First-principles data

## LaMg5Sb4 (P-3m1)
r2SCAN+rVV10 results
CIE L*: 68
CIE 1976 a* coordinate: -2
CIELAB b*: -5
chroma C*: 6

## AlB₄Lu (Cmmm)
r2SCAN results
CIE L*: 74
CIE 1976 a* coordinate: 3
CIELAB b*: 2
chroma C*: 4

## AsBi₂La₄P (P2/m)
r2SCAN+rVV10 results
CIE L*: 65
CIE 1976 a* coordinate: -3
CIELAB b*: -6
chroma C*: 7

## ZrNiPt (Cmcm)
r2SCAN results
CIE L*: 81
CIE 1976 a* coordinate: 0.00
CIELAB b*: 5
chroma C*: 5

## AsCo₂Te₂ (P6₃/mmc)
r2SCAN+rVV10 results
CIE L*: 73
CIE 1976 a* coordinate: 7
CIELAB b*: -1
chroma C*: 7

## Rh2WIn (P4/mmm)
r2SCAN results
CIE L*: 81
CIE 1976 a* coordinate: 0.00
CIELAB b*: 4
chroma C*: 4

## AgTe₂ (P6₃/mmc)
r2SCAN+rVV10 results
CIE L*: 73
CIE 1976 a* coordinate: 6
CIELAB b*: 30
chroma C*: 31

## Y2Pt6P (R-3m)
r2SCAN results
CIE L*: 81
CIE 1976 a* coordinate: 0.00
CIELAB b*: 2
chroma C*: 2

## BiCY₂ (R-3m)
r2SCAN results
CIE L*: 77
CIE 1976 a* coordinate: -2
CIELAB b*: 2
chroma C*: 3

## Ta (Pm-3n)
r2SCAN results
CIE L*: 81
CIE 1976 a* coordinate: 0.00
CIELAB b*: 5
chroma C*: 5

## Cu₂S₃Sn (Cmc2₁)
r2SCAN results
CIE L*: 62
CIE 1976 a* coordinate: 3
CIELAB b*: 8
chroma C*: 8

## Co₂TaZr (Amm2)
r2SCAN results
CIE L*: 79
CIE 1976 a* coordinate: 2
CIELAB b*: 0.00
chroma C*: 2

## Ge₄Ni₇Y₃ (C2/m)
r2SCAN results
CIE L*: 78
CIE 1976 a* coordinate: 0.00
CIELAB b*: 4
chroma C*: 4

## ScPt2Al2 (P21/m)
r2SCAN results
CIE L*: 77
CIE 1976 a* coordinate: -1
CIELAB b*: 6
chroma C*: 6

## O₂SbY₂ (I4/mmm)
r2SCAN results
CIE L*: 67
CIE 1976 a* coordinate: 30
CIELAB b*: 41
chroma C*: 51

## SeSnY₂ (R-3m)
r2SCAN+rVV10 results
CIE L*: 69
CIE 1976 a* coordinate: 0.00
CIELAB b*: 3
chroma C*: 3

## Ti3NiAl2N (Fd-3m)
r2SCAN results
CIE L*: 74
CIE 1976 a* coordinate: 5
CIELAB b*: 2
chroma C*: 5

## IrPd₂Pt (P4mm)
r2SCAN results
CIE L*: 90
CIE 1976 a* coordinate: 0.00
CIELAB b*: 3
chroma C*: 3

## ScCo2SiB (I4mm)
r2SCAN results
CIE L*: 75
CIE 1976 a* coordinate: 2
CIELAB b*: 8
chroma C*: 8

## Fe₃GeSc₂ (P6₃/mmc)
r2SCAN results
CIE L*: 79
CIE 1976 a* coordinate: 1
CIELAB b*: 1
chroma C*: 1

## RhTi₂Zr (Immm)
r2SCAN results
CIE L*: 81
CIE 1976 a* coordinate: 0.00
CIELAB b*: 7
chroma C*: 7

## Ge₂MgPd₂Th (P-3m1)
r2SCAN results
CIE L*: 72
CIE 1976 a* coordinate: -3
CIELAB b*: 1
chroma C*: 4

## Al₅LaPt₂ (Immm)
r2SCAN results
CIE L*: 80
CIE 1976 a* coordinate: -1
CIELAB b*: 0.00
chroma C*: 1

## BaBi₄Cl₂O₆ (I4/mmm)
r2SCAN+rVV10 results
CIE L*: 51
CIE 1976 a* coordinate: 2
CIELAB b*: -2
chroma C*: 3

## AuMo₂Ti₃ (P4/mmm)
r2SCAN results
CIE L*: 80
CIE 1976 a* coordinate: -1
CIELAB b*: 2
chroma C*: 2

## Ga₄Nb₂Zr (I4/mmm)
r2SCAN results
CIE L*: 74
CIE 1976 a* coordinate: 4
CIELAB b*: -4
chroma C*: 6

## Bi₂Pd₃S₂ (I2₁3)
r2SCAN results
CIE L*: 76
CIE 1976 a* coordinate: 1
CIELAB b*: 0.00
chroma C*: 1

## BiPd₂Te (Pbcm)
r2SCAN results
CIE L*: 85
CIE 1976 a* coordinate: 0.00
CIELAB b*: 8
chroma C*: 8

## Ga₅LaSc₄ (P4/mmm)
r2SCAN results
CIE L*: 80
CIE 1976 a* coordinate: 0.00
CIELAB b*: 0.00
chroma C*: 0.00

## InPtRu₂Sc₄ (R-3m)
r2SCAN results
CIE L*: 71
CIE 1976 a* coordinate: 1
CIELAB b*: 3
chroma C*: 3

## AgGe₂P₄Si (Fmm2)
r2SCAN results
CIE L*: 67
CIE 1976 a* coordinate: 1
CIELAB b*: -2
chroma C*: 3

## AuNRuSr₂ (P4/mmm)
r2SCAN results
CIE L*: 77
CIE 1976 a* coordinate: -1
CIELAB b*: 9
chroma C*: 9